substitutional Mo on Si sites at the Σ11 (113)[1-10] STGB in fluorite CoSi2, GB solute coverage = 1.07 atoms nm⁻² by r²SCAN + Landauer transport (remark: this method missed its lab check on pure metals' clean boundaries; may not be converged) → solute-induced increase in specific grain boundary resistance 0.74 fΩ m², area-normalized resistance 2.73 fΩ m², mean electron reflectivity 68.6 %, Landauer conductance per unit area 0.2515 ×10¹⁵ S/m²
Ru substituting for Al at the Σ5 (310)[001] symmetric tilt grain boundary in CsCl-type NiAl, 3.86 solute atoms per nm² by LAK + Landauer transport (remark: the same calculation in r2SCAN missed its lab check on pure metals' clean boundaries; the solute changed the boundary's structure; may not be converged) → solute-induced increase in specific grain boundary resistance 0.293 fΩ m², area-normalized resistance 0.888 fΩ m², mean electron reflectivity 47.0 %, Landauer conductance per unit area 0.5289 ×10¹⁵ S/m²
P-decorated Σ5 (210)[001] symmetric tilt GB in face-centred cubic Cu, substitutional solute on the Cu site, 7.0 atoms nm⁻² by PBEsol + Landauer transport (remark: the same calculation in r2SCAN missed its lab check on pure metals' clean boundaries; the solute changed the boundary's structure; may not be converged) → solute-induced increase in specific grain boundary resistance 0.623 fΩ m², area-normalized resistance 0.762 fΩ m², mean electron reflectivity 46.9 %, Landauer conductance per unit area 0.6156 ×10¹⁵ S/m²
O guest atom in an interstitial hole of the asymmetric 77° (9 -5 -4 -3)/(-3 8 -5 -7) grain boundary of A3 (hcp) Ru, site ranked 60 of 116 by stability with a machine-learned interatomic potential (1 = most stable), 1.09 solute atoms/nm² by r²SCAN + Landauer transport (remark: this method missed its lab check on pure metals' clean boundaries) → solute-induced increase in specific grain boundary resistance 0.093 fΩ m², area-normalized resistance 0.797 fΩ m², ⟨R⟩ for electrons impinging from the (9 -5 -4 -3) grain 54.2 %, ⟨R⟩ for electrons impinging from the (-3 8 -5 -7) grain 57.6 %, Landauer conductance per unit area 0.7017 ×10¹⁵ S/m²
Cl at the Σ5 (001) twist grain boundary in bcc Mo, interstitial, 2.01 solute atoms per nm² by LAK + Landauer transport (remark: the same calculation in r2SCAN missed its lab check on pure metals' clean boundaries; may not be converged) → solute-induced increase in specific grain boundary resistance 0.31 fΩ m², area-normalized resistance 1.50 fΩ m², mean electron reflectivity 64.2 %, Landauer conductance per unit area 0.4285 ×10¹⁵ S/m²
Si substituting for Ti at the asymmetric 82° grain boundary (-1 3 -2)/(-1 0 1) in C54 TiSi2, lowest arrangement found, 9.93 antisite atoms per nm², with a the shortest axis and c the longest by r²SCAN + Landauer transport (remark: this method missed its lab check on pure metals' clean boundaries; includes any change in the boundary's own structure; a lower structure may exist) → solute-induced increase in specific grain boundary resistance 1.39 fΩ m²
Zn_Si substitutional defect at the (110) twin boundary of MnP-type NiSi, GB solute coverage = 2.94 atoms nm⁻² by LAK + Landauer transport (remark: the same calculation in r2SCAN missed its lab check on pure metals' clean boundaries; may not be converged) → solute-induced increase in specific grain boundary resistance 0.24 fΩ m², area-normalized resistance 1.42 fΩ m², mean electron reflectivity 46.0 %, Landauer conductance per unit area 0.3234 ×10¹⁵ S/m²
S substituting for Sc at the Σ3 (112)[1-10] symmetric tilt grain boundary in L12 Al3Sc, GB solute coverage = 0.61 atoms nm⁻² by r²SCAN + Landauer transport (remark: this method missed its lab check on pure metals' clean boundaries; may not be converged) → solute-induced increase in specific grain boundary resistance 0.050 fΩ m², area-normalized resistance 1.83 fΩ m², mean electron reflectivity 50.7 %, Landauer conductance per unit area 0.2773 ×10¹⁵ S/m²
H at the Σ3(111)[1-10] coherent twin boundary in fcc Rh, interstitial solute, areal density 1.33 nm⁻² by PBEsol + Landauer transport (remark: the same calculation in r2SCAN missed its lab check on pure metals' clean boundaries; the solute hardly binds there; the solute's site lies off the boundary plane; may not be converged) → solute-induced increase in specific grain boundary resistance 0.0027 fΩ m², area-normalized resistance 0.0807 fΩ m², mean electron reflectivity 15.1 %, Landauer conductance per unit area 1.867 ×10¹⁵ S/m²
Cu-decorated Σ5 (210)[001] symmetric tilt GB in face-centred cubic Ir, substitutional solute on the Ir site, 1.21 atoms nm⁻² by PBEsol+SOC + Landauer transport (remark: the same calculation in r2SCAN missed its lab check on pure metals' clean boundaries; may not be converged) → solute-induced increase in specific grain boundary resistance 0.11 fΩ m², area-normalized resistance 0.606 fΩ m², mean electron reflectivity 54.2 %, Landauer conductance per unit area 0.8951 ×10¹⁵ S/m²
Mn substituting for Al at the (211) twin boundary in θ-CuAl2, GB solute coverage = 2.71 atoms nm⁻² by r²SCAN + Landauer transport (remark: this method missed its lab check on pure metals' clean boundaries; may include another fault beside the boundary; what a magnetic solute adds depends strongly on the functional; may not be converged) → solute-induced increase in specific grain boundary resistance 0.208 fΩ m², area-normalized resistance 1.12 fΩ m², mean electron reflectivity 51.6 %, Landauer conductance per unit area 0.4604 ×10¹⁵ S/m²
Cl substituting for Ru at the Σ7 (321)[-111] symmetric tilt grain boundary in CsCl-type RuAl, 3.0 solute atoms per nm² by LAK + Landauer transport (remark: the same calculation in r2SCAN missed its lab check on pure metals' clean boundaries; the solute changed the boundary's structure; may not be converged) → solute-induced increase in specific grain boundary resistance 0.97 fΩ m², area-normalized resistance 2.15 fΩ m², mean electron reflectivity 74.5 %, Landauer conductance per unit area 0.3472 ×10¹⁵ S/m²